Calculated properties

compound & symmetry & system & method & remark & electron affinity [eV] \\
\hline
(001) RbTiSe$_{2}$ surface & C2/c, no. 15 & 11.0 Å slab & DFT (LDA) & - & 3.8 \\
(100) Ag$_{2}$SnS$_{2}$Se surface & Cmc2$_{1}$, no. 36 & 12.2 Å slab & DFT (LDA) & - & 4.7 \\
Bi$_{2}$Se$_{2}$Te & - & $\mathrm{S_{Se}}$ (3-fold site) in a sheet, dopant: S, 12.5% & r²SCAN+D4 & doubtful & 4.4 \\
Ba$_{4}$PbAt$_{4}$ & - & (001)-oriented film, approximately 11 Å thick, indexed in the ordered unit cell, with I on the outermost At sites & DFT-HSE06 & - & 2.4 \\
(110) Rb$_{2}$PdCl$_{3}$I surface & Amm2, no. 38 & 10.3 Å slab & DFT-r2SCAN & - & 3.9 \\
Ag2SiTe3 & P21/c & (010) surface, 7.3 Å film & WC & - & 4.6 \\
(10$\bar{1}$0) YSeF surface & P6$_{3}$/mmc, no. 194 & 3.5 Å slab & DFT-r2SCAN & - & 3.3 \\
(001) CaMgS$_{2}$ surface & Cmcm, no. 63 & 10.9 Å slab & DFT-r2SCAN & - & 1.7 \\
(110) Ba$_{2}$Se$_{3}$ surface & I4$_{1}$md, no. 109 & 6.4 Å slab & DFT-PBEsol & - & 3.1 \\
(010) LiCaBi surface & Pnma, no. 62 & 11.7 Å slab & mBEEF & - & 2.8 \\
(001)-oriented orthorhombic RbSrCl3 surface & Pnma, No. 62 & thickness t = 7.6 Å & DFT-r2SCAN & - & 1.7 \\
(10$\bar{1}$0) Ba$_{2}$NiF$_{6}$ surface & P$\bar{3}$m1, no. 164 & 9.9 Å slab & LDA+U & - & 0.8 \\
(010) PbO surface & P2$_{1}$2$_{1}$2$_{1}$, no. 19 & 8.2 Å slab & GAM & - & 2.2 \\
monoclinic TaGaOCl4 & C2, No. 5 & nanosheet, number of layers: 2 & r²SCAN+rVV10 & - & 5.0 \\
(11$\bar{2}$0) Cs$_{4}$BeP$_{2}$ surface & R$\bar{3}$m, no. 166 & 6.0 Å slab & DFT-HSE06 & - & 0.9 \\
Cs5H4Br & C2/m & (100) surface, 13.2 Å film & DFT-HSE06 & - & 0.6 \\